## gas-phase dissociative electron attachment e⁻ + AlMe(OH)2 → AlMe(OH) + OH⁻
PBE0-D3(BJ)//ωB97X-D3(BJ) results
remark: not checked against measurements
thermochemical threshold at 0 K: 3.72 eV

## WF6 adsorbed on bare In0.5Ga0.5As(110), coverage 0.69 per nm², intact
ωB97M-V//r2SCAN+rVV10 results
remark: the same calculation in r2SCAN+rVV10 missed its lab check; the alloy is an ordered stand-in
adsorbate binding energy E_b (more negative = stronger binding): -0.67 eV

## removal of one bromine atom from an isolated ZnHBr molecule to leave ZnH
CCSD(T)//ωB97X-D3(BJ) results
remark: not checked against measurements
BDE at 0 K: 4.14 eV

## InGaZnO4 quenched into the amorphous state at 3 K ps⁻¹, O atom (bonded to 3 In and 1 Zn; 2.78 Å from the defect) at an O vacancy holding two H (charge 0; as two H on metals; the missing O was bonded to 1 In, 1 Ga and 1 Zn; nearest metals Zn at 2.1 Å, In at 2.1 Å, Zn at 2.7 Å, Ga at 3.0 Å and Ga at 3.1 Å)
r2SCAN results
remark: such values missed their lab check; a learned potential made the glass
¹⁷O quadrupolar coupling constant C_Q: -1.97 MHz
electric-field-gradient (EFG) asymmetry η: 0.19

## Mg-doped tetragonal (P42/nmc) HfO2 with Mg on 3.12% of cation sites and compensating vacancies on 1.56% of O sites, clamped to the polar phase's (111) plane at +2% biaxial strain, in its own lowest orientation, one quasi-random Hf31MgO63 cell
PBEsol results
remark: not checked against measurements; the tetragonal cell is distorted, and is tetragonal only on average
mean optical dielectric constant: 5.00

## α-Al2O3, O vacancy, charge +1, spin 1/2, about C2 symmetry, nucleus: O with 4 Al at 1.84 to 1.99 Å, 1.84 Å from the atom with the most spin, mean of 2 alike
HSE06 results
isotropic hyperfine interaction with the oxygen-17 nucleus: -9.77 MHz
A_dip(¹⁷O) (A∥ = A_iso + 2A_dip): -2.18 MHz
¹⁷O quadrupolar coupling constant C_Q: 2.55 MHz
EFG asymmetry (V_xx − V_yy)/V_zz: 0.44
spin-up minus spin-down electron count in the atom's Voronoi cell: 0.015 electrons
spin-up minus spin-down s occupation in the atom's PAW sphere: 0.001 electrons

## a-SiO2 slab with 4.1 surface OH per nm², reaction O-[C3H9Si]* + Ru(EtCp)(dmpd) → O-Ru(EtCp)* + [C3H9Si]dmpd (Ru(EtCp)(dmpd) = (2,4-dimethylpentadienyl)(ethylcyclopentadienyl)ruthenium) at a full inhibitor layer of (dimethylamino)trimethylsilane (bound by SiMe3(NMe2) + H* → SiC3H9* + C2H7N; 2.8 per nm²), less one molecule per cell,, 1.45 nm² cell
rev-vdW-DF2//r2SCAN+rVV10 results
remark: not checked against measurements; one patch of a glass that a learned potential made; the separated products may be too high; the slab has a lower form
reaction energy between isolated reactants and isolated products: 2.93 eV

## hydroxylated wurtzite ZnO(0001), with 5.6 bridging OH per nm², inhibitor layer of aniline (bound by aniline + OH* → C6H6N* + H2O), 1.44 nm² cell, 0.7 molecules per nm²
r2SCAN+rVV10 results
vdW surface coverage fraction: 0.22
D_max of the openings in the layer: 8.3 Å
mean height of the topmost atoms of the molecules above the surface: 4.0 Å

## gaseous LuF⁺, doublet, cation of: lutetium monofluoride
ωB97X-D3(BJ) results
distance between the lutetium and fluorine atoms: 1.861 Å

## gas-phase dissociative electron attachment e⁻ + GeMe(vinyl) → GeMe + C2H3⁻
CCSD(T)//ωB97X-D3(BJ) results
remark: not checked against measurements
thermochemical threshold at 0 K: 2.54 eV

## SiF(NH2)2⁻ + F dissociation channel of electron attachment to an isolated SiF2(NH2)2 molecule
PBE0-D3(BJ)//ωB97X-D3(BJ) results
remark: not checked against measurements
thermochemical threshold at 0 K: 5.81 eV

## reaction MoCpN(CO)* → MoN(CO)* + (Cp)* on Mo(110)
RPBE//rev-vdW-DF2 results
remark: only an estimate, as no saddle converged
activation energy from the adsorbed reactant: 2.08 eV

## HCl(ads) on TiSi2(021) (C49 structure, Si termination, a < c < b)
rev-vdW-DF2 results
remark: this method missed its lab check
adsorption energy ΔE_ads (exothermic negative): -0.25 eV

## InP(110) surface without adsorbates, reaction SiMe3(NMe2) → SiMe3* + NMe2* (dissociative adsorption), 1.47 nm² cell
RPBE//r2SCAN+rVV10 results
remark: not checked against measurements
ΔE_ads before reaction (negative if bound): 0.23 eV
reaction energy relative to the separated reactants: 0.76 eV

## polar orthorhombic HfO2 with Ce substituting for 18.8% of the cations, stress-free, one quasi-random Hf26Ce6O64 cell
r2SCAN results
remark: not checked against measurements
calculated electronic band gap (counting any defect levels): 2.19 eV

## β-Si3N4 (0001) facet functionalized with NH2 at 6.0/nm² and NH at 6.0/nm², Hf atom (in C4H15HfN4; bonded to 3 N, and to 2 N of the surface) of the adsorbed product of the step N-Hf(NMe2)3* + N2H4 → N-Hf(NMe2)2(NHNH2)* + HNMe2 (earlier: Hf(NMe2)4 binds at N-H and loses NMe2 as HNMe2), coverage 0.67 per nm²
r2SCAN+rVV10 results
remark: the product may have lower forms
minimum Hf–N bond length: 2.05 Å
length of the longest hafnium–nitrogen bond: 2.12 Å
shortest Hf–N bond length to the surface: 2.11 Å
maximum bond length r_max(Hf–N_surf): 2.50 Å
z coordinate relative to the highest non-hydrogen atom of the slab without adsorbate: 1.5 Å

## aqueous cleavage of the Si-O bond of Si(OH)3-OAl(OH)3⁻ (a cluster model of a silicate of Al) by F⁻, 3 further explicit waters, etchant at 1 mol/L, associative path
ωB97M-V/SMD//B3LYP-D4 results
remark: this method missed its lab check; continuum solvation is poor at so high a charge; the metal has fewer neighbors than in many solids, so may react far more easily than its film; the metal may hold too few waters; forms with a further bridge, which can be much lower, were left out
gas-phase electronic component of the free-energy barrier at 25 °C: 220.7 kJ mol⁻¹
contribution of implicit solvation to the free energy of activation at 25 °C: -205.7 kJ mol⁻¹
ZPE correction to the activation free energy at 25 °C: 15.7 kJ mol⁻¹
ΔH_therm contribution to ΔG‡(25 °C): -10.0 kJ mol⁻¹
−TΔS‡ at 25 °C: 79.2 kJ mol⁻¹

## I in place of one Si atom in the top plane of the Si-terminated MnP-type RhSi(011) surface, axes b < a < c, I relaxes off the site
r2SCAN+rVV10 on rescaled rev-vdW-DF2 geometries results
remark: the same calculation in rev-vdW-DF2 missed its lab check on pure metals; reference state: a whole plane shifted sideways, so it may depend on the slab's size
E_segr from a like site at 4.2 Å depth to this site (negative if exothermic): -3.53 eV

## non-crystalline SiBCN with 8 atom % H (represented by Si28B24N54C8H10), reaction Si-C + HF → Si-F + H-C of one molecule with one Si-C bond, at one 1.82 Å bond picked for a low transition state, with the attacked Si bonded to 3 N and 1 C, and the leaving C to 1 B and 2 Si at angles of 106° and 133° to the bond
transition-state theory on r2SCAN+rVV10 results
remark: not checked against measurements; the glass is a bond-switching model; other bonds change too; this glass's gap and easiest reactions may be those of defects; the attacked bond doesn't fully break; counted from a lower form of the glass; no tunnelling or back reaction
log10(r/s⁻¹) for the per-bond rate r at 400 °C and an equilibrium gas pressure of 1 bar: 10.0
log10(r/s⁻¹) for the per-bond rate r at 900 °C and an equilibrium gas pressure of 1 bar: 8.2

## gaseous NsBu2, name: di-sec-butylaminyl radical
ωB97X-D3(BJ) results
least positive CH3 fragment charge (Hirshfeld): 0.00 e
most positive Hirshfeld charge on a single CH3 group: 0.02 e
Hirshfeld group charge of each CH2: 0.01 e
Hirshfeld group charge of each CH: 0.03 e
Hirshfeld atomic charge of N: -0.13 e
lowest integrated Hirshfeld spin density on a single CH3 group: 0.01

## 1T-PtS2 monolayer, free-standing, with adjacent upper-face and lower-face S vacancies at minimum separation and one W atom, at the transition state for passing through
r2SCAN+rVV10 results
sheet distortion energy (E_dist): 5.28 eV

## rutile TiO2 with 1 Sn for Ti in 8 formula units, (110) film clamped to the lattice of IrO2, space group P1
PBEsol results
remark: not checked against measurements
strain energy with respect to the stress-free structure: 111.8 meV per formula unit
mean in-plane stress (positive for tension): 4.7 GPa
in-plane misfit strain from the basal lattice constant (tensile positive): -3.25 %
in-plane lattice-mismatch strain via c (negative if compressive): 6.07 %

## the first intermediate in the aqueous cleavage of the Si-O bond of Si(OSiH3)(OH)2-OSiH3 (a cluster model of SiO2) by acetic acid, 3 further explicit waters, etchant at 1 mol/L, associative path; at this point: adduct
ωB97M-V/SMD//B3LYP-D4 results
Si–O(leaving group) Wiberg bond index: 0.54
intrinsic atomic orbital (IAO) charge on the Si center: 1.86 e
q_IAO(leaving O): -0.98 e

## amorphous oxide with a metal composition of In:Ga:Zn = 1:3:6, In atom (neighbours O at 2.07, 2.13, 2.14, 2.16 and 2.18 Å; nearest metal Ga at 3.06 Å; 4.21 Å from the defect) at an O vacancy (charge +1; the missing O was bonded to 1 Ga and 3 Zn; nearest metals Zn at 1.8 Å, Zn at 2.1 Å, Zn at 2.3 Å, Ga at 2.7 Å and Zn at 2.9 Å)
LAK on r2SCAN geometries results
remark: not checked against measurements; a learned potential made the glass; the isotropic part lacks core polarization; this form is never the stable one in HSE06
isotropic hyperfine interaction with the indium-115 nucleus: 22.3 MHz
smallest-magnitude principal value of the ¹¹⁵In hyperfine tensor: 21.5 MHz
principal value of A(¹¹⁵In) with the second-largest magnitude: 21.8 MHz
¹¹⁵In HFCC (largest-magnitude principal component): 23.6 MHz

## S + Kr system (two neutral atoms in free space), lowest electronic state found, spin-unrestricted
scalar-relativistic r2SCAN results
excess of α over β electrons at an interatomic distance of 3 Å: 2
excess of α over β electrons at an interatomic distance of 3.25 Å: 2

## HfC (space group Fm-3m, #225), γ-line for a rigid shift of 1/6[-1-12] on the (111) plane
r2SCAN results
remark: not checked against measurements; this path leads to another fault
γ_us (normal and lateral relaxation): 2923 mJ/m²
fractional slip displacement at the energy maximum, with lateral as well as normal relaxation: 0.94

## amorphous In-Ga-Zn oxide (In:Ga:Zn = 1:3:2), O atom (neighbours Ga at 1.82 Å (which has 4 O), Ga at 1.83 Å (4 O), Zn at 2.06 Å (4 O); 3.9 Å from the defect) at an O vacancy (charge 0; the missing O was bonded to 1 In, 1 Ga and 1 Zn; nearest metals Zn at 1.7 Å, In at 2.0 Å, Ga at 2.6 Å, Zn at 3.2 Å and Ga at 3.6 Å)
r2SCAN results
remark: not checked against measurements; a learned potential made the glass; with the core hole its sign may differ
initial-state O 1s core-level binding energy shift relative to the O average in the defect-free film: -0.16 eV
defect-induced initial-state shift in the O 1s binding energy of the same atom: -0.46 eV

## bare (101)-oriented anatase TiO2 substrate, ordered monolayer of the thiol C12H23F3S (R-SH → RS* + H*, R = 12,12,12-trifluorododecyl, H* on a surface anion)
BEEF-vdW on rev-vdW-DF2 geometries results
remark: this kind of calculation missed its lab check; at one density or more, protons moved, so the layer isn't quite the equation's product
optimal packing density among 2.58, 3.45 and 3.88 (lowest energy per molecule): 2.58 molecules/nm²

## amorphous oxide with a metal composition of In:Ga:Zn = 3:1:2, In atom (with a share of the trapped electrons; neighbours O at 2.16, 2.16, 2.21, 2.29 and 2.29 Å; nearest metal In at 2.96 Å; 1.89 Å from the defect) at an O vacancy (charge 0; the missing O was bonded to 2 In and 1 Ga; nearest metals In at 1.7 Å, In at 1.9 Å, Ga at 2.3 Å, In at 3.3 Å and In at 3.7 Å)
LAK on r2SCAN geometries results
remark: such values missed their lab check, which had only other elements; a learned potential made the glass; it may ionize in a larger cell
¹¹⁵In nuclear quadrupole coupling constant (C_Q): 154 MHz
electric-field-gradient (EFG) asymmetry η: 0.23

## •N=Si2 center near the interface of Si2N2O on Si(001), 4.6 Å into the amorphous Si2N2O from interface 1, total charge +1, reaction: N-H + H on an anion → bare N + H2
r2SCAN results
remark: one path at one site in one model; only H's modes are counted; not checked against measurements
ΔZPE of the forward barrier for H: -0.269 eV
ZPE correction to E_a,fwd with D in place of H: -0.190 eV
zero-point shift of the backward barrier, protium: -0.088 eV
ΔZPE‡_rev (D): -0.062 eV
reaction ZPE change, products minus reactants, with ¹H: -0.181 eV
reaction ZPE change, products minus reactants, with D: -0.128 eV

## Si, substitutional C dopant next to N in an interstitial position, charge +1, Cs symmetry, local vibrational mode: the 3rd highest of 5, mainly a stretch of Si-C
r2SCAN results
fractional contribution of the defect's carbon atom to the kinetic energy of the mode: 0.75
fractional contribution to the mode kinetic energy from a Si neighbour 1.69 Å away from the N of the defect: 0.17
fractional contribution of the defect's nitrogen atom to the kinetic energy of the mode: 0.05
angle between ⟨111⟩ and the displacement of the defect C atom: 15 deg

## the reaction CCHCHO* → CCHCO* + H* on Cu(111)
r2SCAN+rVV10//rev-vdW-DF2 results
remark: not checked against measurements
energy of reaction with all species adsorbed separately: 0.83 eV